Calculated properties

transition-state theory on r2SCAN+rVV10 (no better than guessing on published processes) gives the initial uptake of bis(ethylcyclopentadienyl)ruthenium after the inhibitor trimethoxy(propyl)silane (100 Pa; a full layer wherever it stays) on amorphous WO3 with 4.1 OH per nm² (a model of tungsten's native oxide) versus methylated amorphous SiO2 (a model of SiOCH), with 2.8 Si-CH3 and 1.4 OH per nm² (precursor at 10 Pa) (remark: this method missed its lab check on sticking probabilities; first steps on ideal surfaces, not a film's selectivity; one patch of a glass that a learned potential made; the limits are for a further step that takes 1 s or no time; the slab may have a lower form; this approach missed its lab check on selectivity; uptake on SiOCH may be too high; uptake on oxidised W is rough) a lower limit of log10 of the uptake rate on oxidized W over that on SiOCH at 150 °C of -17.3 and an upper limit of lg(R_W,ox/R_SiOCH) at T = 150 °C of -13.4.
LAK on r2SCAN geometries predicts that Fd-3m Si_(1−x)Sb_x with x = 0.463% (2.3×10²⁰ substitutional Sb atoms per cm³) (periodic array of neutral dopants, at the undoped r2SCAN lattice, no spin-orbit coupling) (remark: the same calculation in HSE06 missed its lab check) has a calculated bandgap shift of the undoped host with the same number of added electrons and a uniform compensating background of -0.001 eV, an optical effective mass m*_opt of the dopant-free host with as many extra electrons and a uniform neutralizing background of 0.317 m₀ and a bare plasma energy of the jellium-doped host at the same electron density of 0.999 eV.
HSE06 hybrid DFT predicts that wurtzite ZnO with Be on 41.7% of the cation sites (stress-free, one quasi-random Zn28Be20O48 cell) (remark: not checked against measurements) has a stiffened longitudinal acoustic velocity along c of 7.23 km/s.
DFT (PBEsol) gives Pb at the Σ7 symmetric tilt GB with (321) boundary plane and [-111] rotation axis in fcc Au (one solute atom per 0.95 nm²) (remark: the same calculation in r2SCAN missed its lab check) a segregation energy at the preferred site with respect to the substitutional position in bulk Au (negative = exothermic) of -0.68 eV.
optB88-vdW//r2SCAN+rVV10 gives the reaction O-[C3H9Si]* + Ti(NMe2)4 → O-Ti(NMe2)3* + [C3H9Si]NMe2 (Ti(NMe2)4 = tetrakis(dimethylamido)titanium) at a full inhibitor layer of (dimethylamino)trimethylsilane (bound by SiMe3(NMe2) + H* → SiC3H9* + C2H7N; 3.4 per nm²) on amorphous TiO2 with 4.1 OH/nm² (1.46 nm² cell) (remark: not checked against measurements; an unconfirmed saddle; one patch of a glass that a learned potential made) a transition-state energy relative to the separated reactants of 1.34 eV and an activation barrier relative to the adsorbed state of 2.24 eV.
RPBE predicts that Ag3Pt in Pm-3m (remark: not checked against measurements) has an electron-phonon coupling constant λ of 0.129, a transport EPC constant λ_tr of 0.121 and an ω_log of 10.8 meV.
r2SCAN-D4/SMD//B3LYP-D4 gives the aqueous cleavage of the Ti-N bond of Ti(OH)3-NHTi(OH)3 (a cluster model of the oxidised surface of a nitride of Ti) by HO2⁻ (keeping its O-O bond) (3 further explicit waters, etchant at 1 mol/L, a path on which the metal first binds the new group) (remark: this method missed its lab check; includes the metal's uptake of water; the metal may hold too few waters; forms with a further bridge, which can be much lower, were left out) a Gibbs free energy of the product complex relative to the separated reactants at 25 °C of -146.6 kJ mol⁻¹.
TASK on r2SCAN geometries predicts that GaAs (F-43m) with Be on 3.12% of the Ga sites (6.9×10²⁰ cm⁻³) (periodic array of neutral dopants, at the undoped r2SCAN lattice, no spin-orbit coupling) (remark: the same calculation in HSE06 missed its lab check) has an upward shift of the absorption onset energy of 0.437 eV, a hole effective mass from the plasma frequency of 0.405 m₀ and a bare free-carrier plasmon energy of 1.53 eV.
r2SCAN meta-GGA predicts that H at an interstitial site in silicon (Si) (in its lowest form at each charge) has a relaxation volume (charge state -1, electron reservoir at the VBM) of 0.4 Å^3, a V_rel (q = -1, E_F = CBM) of 3.2 Å^3, a dΔE_f/dε for (001) in-plane biaxial strain (positive in tension), q = -1, ε_F = 0 at the VBM of -3 meV/%, a lowest slope of formation energy vs. tensile strain among defect orientations, uniaxial stress along [110], charge -1, Fermi level at the valence band maximum of -9 meV/% and an upper limit over orientations of the formation energy vs. tensile strain slope, uniaxial stress along [110], charge -1, Fermi energy at the valence band edge of 6 meV/%.
CCSD(T)//ωB97X-D3(BJ) predicts that the gas-phase dissociative electron attachment e⁻ + BF2(NH3) → BF(NH3) + F⁻ (remark: not checked against measurements; a ligand is only loosely held, with no true bond) has a 0 K thermochemical threshold energy of 2.09 eV.
r2SCAN+rVV10 gives the Al_2 cluster on H-terminated 4H-SiC(0001) (one H per top-layer Si atom) (unreacted with the surface) (remark: this method missed its lab check) an energy of the heaped or upright form less the flat-lying form of 0.29 eV.
optB88-vdW//r2SCAN+rVV10 predicts that bis(ethylcyclopentadienyl)ruthenium adsorbed on a full inhibitor layer of butyltrihydroxysilane (bound by Si(nBu)(OH)3 → SiC4H11O3* + H*; 2.8 per nm²), less one molecule per cell, on model SiOCH: methylated a-SiO2, 2.8 Si-CH3 nm⁻², 1.4 OH nm⁻² (1.45 nm² cell) (remark: not checked against measurements; one patch of a glass that a learned potential made; the slab may have a lower form) has an adsorption energy for molecular (undissociated) adsorption, negative if favorable of -1.19 eV.
RPBE ΔSCF on r2SCAN+rVV10 geometries gives an O atom (bonded to H and C, and to Co of the surface) of intact adsorbed MeOH on clean Co(0001) surface (coverage 1.19 per nm²) (remark: not checked against measurements) a core-level O 1s binding-energy shift (relative to O bonded to H and C in gaseous MeOH, after adding the adsorbate-free surface's work function) of -1.18 eV.
ωB97X-D3(BJ) predicts that gaseous AlMeI2⁺ (doublet, cation of: diiodo(methyl)aluminium) has an Al–C separation of 1.907 Å, a center-to-ligand Al-I separation of 2.484 Å, a ∠C–Al–I of 139 deg and an I-Al-I bond angle of 81 deg.
r2SCAN on r2SCAN+rVV10 geometries predicts that Si dopant on the Hf site at the 180° (010) domain wall in orthorhombic Pca2_1 Hf0.5Zr0.5O2 (with the tetragonal pattern kept and the polar layers in register, cations ordered in planes that alternate along c, charge 0, defect at (0, 0, 0) of the non-polar parent's cell, one defect per 53 Å² of wall) (remark: not checked against measurements; the defect partly reverses its neighbours) has an energy of attraction between the defect and the domain wall (negative if they repel) of 0.888 eV and an energy difference between the two domains (absolute value) of 0.001 eV.
rev-vdW-DF2 gives the band of the symmetric C-H stretch of CH3 bonded to N (the lower in wavenumber of 2 such; 2 modes per cell) at the reacting site after the step Ge-H* + Hf(NEtMe)4 → Ge-Hf(NEtMe)3* + HNEtMe on H-passivated Ge(100)-2×1 surface made up of H–Ge–Ge–H dimers (1.3 nm² cell) (remark: the product may have lower forms) an intensity-weighted average harmonic wavenumber of 2834 1/cm.
harmonic transition-state theory on optB88-vdW//rev-vdW-DF2 gives the bond scission of adsorbed HCOO that gives HCO* and O* on copper (111) (remark: the same calculation in rev-vdW-DF2 missed its lab check on barriers) a log10 of the forward rate coefficient in s⁻¹ at 200 °C of -8.2, a log10 of the forward rate coefficient in s⁻¹ at 300 °C of -4.6, a log10 of the forward rate coefficient in s⁻¹ at 400 °C of -2.1 and a log10 k_b (s⁻¹ per site, unit coverages) at 300 °C of 10.6.
LDA on r2SCAN+rVV10 geometries predicts that La-for-Al substitution at the (10-10) 180° domain wall of wurtzite-structure AlN (the zigzag inversion boundary IDB*, charge 0, one defect per 93 Å² of wall) (remark: not checked against measurements) has an energy difference between the two domains (absolute value) of 0.000 eV.
B3LYP-D4/C-PCM gives the second transition state in the aqueous cleavage of the Si-N bond of SiH(NH2)2-NHSiH3 (a cluster model of hydrogen-rich nitride or polysilazane) by HF2⁻ (3 further explicit waters, etchant at 1 mol/L, associative path; at this point: Si-F forms) a Si–N distance to the leaving group of 1.771 Å, an imaginary frequency (absolute value) of 114 1/cm, a forming Si–F bond distance of 2.385 Å and an entering group–reaction centre–leaving group angle of 170 deg.
a collision-limit estimate on ωB97M-V//PBE0-D3(BJ) gives the gas-phase reaction LuI3 → LuI2 + I (remark: not checked against measurements) an upper bound on log10(k∞/s⁻¹) at 200 °C of -22.6, an upper bound on log10(k∞/s⁻¹) at 300 °C of -15.6 and an upper bound on log10(k∞/s⁻¹) at 400 °C of -10.8.
r2SCAN meta-GGA gives the Σ37 (43-70) twin boundary in WC-type TaN (remark: not checked against measurements) an interfacial work of separation of 4.49 J m⁻².
r2SCAN with half a core hole gives an O atom (neighbours Zn at 1.90 Å (which has 3 O), Zn at 2.00 Å (4 O), In at 2.17 Å (5 O); 2.03 Å from the defect) at an O vacancy (charge +2; the missing O was bonded to 1 In and 3 Zn; nearest metals Zn at 2.2 Å, In at 2.2 Å, Zn at 2.4 Å, Zn at 2.5 Å and Zn at 3.3 Å) in amorphous InGaZnO4 (1 eV broadening, energy scale calibrated to ZnO's measured peak) (remark: such values missed their lab check; a learned potential made the glass) an oxygen K-edge XAS onset (0.25 Mb cross-section threshold) of 531.45 eV, an absorption-weighted mean photon energy ⟨E⟩ at the O K edge from 528 to 548 eV of 538.09 eV, an O K-edge NEXAFS peak position (1st of 2) of 533.7 eV and an O K-edge absorption peak energy (2nd of 2 peaks) of 537.4 eV.
B2GP-PLYP-D3(BJ)//ωB97X-D3(BJ) gives the gas-phase dissociative ionization e⁻ + HfCp → Hf + Cp⁺ + 2 e⁻ (remark: not checked against measurements; spin-contaminated; an atom's spin-orbit lowering may be too small) a 0 K thermochemical threshold energy of 12.50 eV.
transition-state theory on ωB97M-V//r2SCAN+rVV10 predicts that the reaction O-H* + HfCp2Me2 → O-Hf(C5H5)Me2* + CpH (HfCp2Me2 = bis(cyclopentadienyl)dimethylhafnium) at a full inhibitor layer of bis(dimethylamino)dimethylsilane (bound by SiMe2(NMe2)2 + H* → SiC4H12N* + C2H7N; 1.7 per nm²) on amorphous HfO2 with 6.7 OH/nm² (1.19 nm² cell, gas at 10 Pa) (remark: not checked against measurements; an upper limit; from a constrained structure, not a true saddle; includes a rearrangement of the surface; one patch of a glass that a learned potential made; the true top may be higher; with estimated vibrations) has a common logarithm of the forward reaction rate coefficient (per second, from the adsorbed state) at 250 °C of -12.7.
PBEsol on rescaled r2SCAN geometries predicts that He bound to the Sc vacancy in scandium trialuminide (Al3Sc) in Pm-3m (remark: not checked against measurements) has a log10 of the vacancy concentration per host atom required to trap 50% of the He at 100 °C of -29.8, a log10 of the vacancy concentration per host atom required to trap 50% of the He at 400 °C of -17.0 and a log10 of the vacancy concentration per host atom required to trap 50% of the He at 800 °C of -11.0.
rev-vdW-DF2 predicts that CuCl* on Al-terminated θ-CuAl2(001) precovered by CH3CH(CH2)CH3* at 3.4 nm⁻² (1.46 nm² cell) (remark: the surface itself rearranges) has a shortest Cu-Cu bond length at the adsorbate/surface interface of 2.38 Å, a shortest Cu-Al distance (adsorbate Cu, surface Al) of 2.42 Å, a shortest Cl-Al distance (adsorbate Cl, surface Al) of 2.42 Å and a length of the Cu–Cl bond in the adsorbed state of 2.27 Å.
ωB97M-V/SMD//B3LYP-D4 predicts that the second transition state (TS2) in the mechanism by which HCl cleaves the Hf–O bond of Hf(OH)3-OHf(OH)3 (a cluster representing HfO2) in water (3 further explicit waters, etchant at 1 mol/L, its parts already together, a path on which the metal first binds the new group; at this point: Hf-O breaks) has a Hf(central)–O(leaving) Wiberg index of 0.08, a q_IAO(central Hf) of 1.68 e and an IAO atomic charge on the departing O atom of -0.85 e.
transition-state theory on r2SCAN+rVV10 gives the reaction C6H13S* + H* → HexSH at a full inhibitor layer of hexanethiol (bound by HexSH + OH* → C6H13S* + H2O; 4.5 per nm²) on amorphous Al2O3 with 7.2 OH per nm² (1.11 nm² cell) (remark: this method missed its lab check on layers' densities and losses; one patch of a glass that a learned potential made; the slab has a lower form) a lg(k_des/s⁻¹) for gaseous product desorption, T = 250 °C of 6.5.
r2SCAN+rVV10 predicts that one molybdenum atom on an unsupported 1T-SnS2 monolayer with two sulfur vacancies, one on each side, at the closest possible distance (where it lands) has a Bader charge on the Mo atom of 0.89 e, a m_Hirshfeld(Mo) of 1.53 μB, a total spin moment of the cell of 2 μB, a closest Mo–S distance of 2.27 Å and a closest Mo–Sn distance of 2.62 Å.
RPBE//rev-vdW-DF2 predicts that decomposition of adsorbed CCHCHCCHCC to adsorbed CCHCHC and adsorbed CHCC on the Mo(110) surface has an activation energy from the adsorbed reactant of 1.15 eV.
LAK + Boltzmann transport with a constant mean free path gives CdPtCa in Pnma (r2SCAN structure, axes b < a < c) (remark: the same calculation in r2SCAN missed its lab check) a Hall carrier concentration n_H at 295 K (from the magnitude of the mean R_H) of 4.02 ×10²² cm⁻³ and a Hall-effect mobility at 295 K per nm of carrier mean free path of 0.875 cm2/V·s.
RPBE gives a Si dangling bond bonded to two O atoms and one Si atom near the interface between SiO2 and Si(001) in model 2 (0.9 Å into the amorphous SiO2 from interface 1, total charge 0, reaction: Si-H + HF → Si-F + H2) (remark: one path at one site in one model; the reactants have a lower arrangement; not checked against measurements) an energy of the initial state with respect to a lone neutral passivated site and a free HF molecule of 0.34 eV.